O8TiZr3 (#121), neutral Zr monovacancy (8-fold site), 24-atom cell, chemical potentials of the pure elements; HSE06 (remark: doubtful: it includes the strain energy of another functional's geometry); ΔEf 17.94 eV
AsCoNb (#62), neutral Nb monovacancy, 24-atom cell, chemical potentials of the pure elements; SevenNet-0 (machine-learned potential); ΔEf 0.70 eV
RbLiHgF6 (P312), neutral Hg interstitial, 27-atom cell, from the pure elements; HSE06 (remark: doubtful: it includes the strain energy of another functional's geometry); ΔEf -6.16 eV
RbKAuSb (Ama2), neutral H interstitial, 32-atom cell, from the pure elements; r²SCAN+D3(BJ); ΔEf 1.20 eV
Al3MoNb12 (#47), neutral Nb monovacancy (site 1 of 5), 32-atom cell, chemical potentials of the pure elements; HSE06 (remark: doubtful: it includes the strain energy of another functional's geometry); ΔEf 3.47 eV
Al3As2Ga3N4 (#156), neutral As monovacancy (next to 3 Al and 1 Ga), 36-atom cell, chemical potentials of the pure elements; r²SCAN; ΔEf -0.60 eV
As2CoZr6 (#157), neutral interstitial Co, 27-atom cell, chemical potentials of the pure elements; HSE06 (remark: doubtful: it includes the strain energy of another functional's geometry); ΔEf 1.79 eV
Pb3SbZr5 (#193), neutral Zr monovacancy (7-fold site), 36-atom cell, chemical potentials of the pure elements; PET-MAD-S 1.6 (machine-learned potential); ΔEf 1.60 eV
Hf3Ir12Ti (#123), neutral Ir monovacancy (site 1 of 5), 32-atom cell, chemical potentials of the pure elements; r²SCAN (remark: doubtful); ΔEf 2.98 eV
Cu2MnGeSe4 (I-42m), neutral Li interstitial, 32-atom cell, from the pure elements; PBEsol; ΔEf -0.91 eV
TaMo3Se6Te2 (P1), neutral Mo vacancy (site 3 of 3), 24-atom cell, from the pure elements; SevenNet-l3i5 (machine-learned potential) (remark: doubtful: it includes the strain energy of another functional's geometry); ΔEf 3.06 eV
Ba5Sr4 (#139), neutral interstitial Sr, Ba-rich limit, 27-atom supercell; PET-MAD-S 1.6 (machine-learned potential); ΔEf 1.98 eV
As2GaIn (#25), neutral As antisite on the Ga site (site 1 of 2), 24-atom cell, chemical potentials of the pure elements; r²SCAN+D3(BJ)-ATM; ΔEf 2.26 eV
AsF6NaRb2 (#225), neutral Na antisite on the Rb site, 40-atom cell, chemical potentials of the pure elements; HSE06 (remark: doubtful: it includes the strain energy of another functional's geometry); ΔEf 0.26 eV
CPd2V2 (#166), neutral Pd monovacancy, 35-atom cell, chemical potentials of the pure elements; HSE06 (remark: doubtful: it includes the strain energy of another functional's geometry); ΔEf 2.23 eV
O5PRh (#15), neutral interstitial P, 28-atom cell, chemical potentials of the pure elements; vdW-DF-cx (remark: doubtful: it includes the strain energy of another functional's geometry); ΔEf -2.56 eV
As3Cu4GeSr2 (#115), neutral interstitial N, 30-atom cell, chemical potentials of the pure elements; r²SCAN+SOC (remark: doubtful: it includes the strain energy of another functional's geometry); ΔEf 0.93 eV
A-site-ordered perovskite Cr4Cu3O12Y, neutral Cr monovacancy, 40-atom cell, chemical potentials of the pure elements; PBEsol; ΔEf 5.66 eV
Zr10Ga3Sb3 (P-62m), neutral Ga vacancy, 32-atom cell, from the pure elements; PBEsol; ΔEf 3.74 eV
MgNb2O8Zr (#3), neutral O monovacancy (site 3 of 4), 48-atom cell, chemical potentials of the pure elements; HSE06; ΔEf 6.44 eV
GaIn7S2Se6 (#6), neutral interstitial O, 32-atom cell, chemical potentials of the pure elements; MACE-MPA-0+D3(BJ) (machine-learned potential); ΔEf -2.32 eV
Ge2Si6TaTi3 (#21), neutral Si antisite on the Ge site, 24-atom cell, chemical potentials of the pure elements; MACE-MPA-0 (machine-learned potential); ΔEf -0.36 eV
CaCs2H4 (#139), neutral H monovacancy (1-fold site), 35-atom cell, chemical potentials of the pure elements; PET-OMat-S (machine-learned potential); ΔEf 0.78 eV
Pt2B (Fddd), neutral Pt interstitial, 24-atom cell, B-rich; HSE06 (remark: doubtful: it includes the strain energy of another functional's geometry); ΔEf 2.68 eV